Computed values

At the HSE level, YLuC3N6 (Cm) (at the lattice parameters of YScC3N6) shows a calculated band gap of 3.59 eV.